First-principles data

## Ag2In3Al3 (space group R32)
OFR2 results
remark: doubtful
density of states within about 0.2 eV of the Fermi level: 0.385 states/eV per atom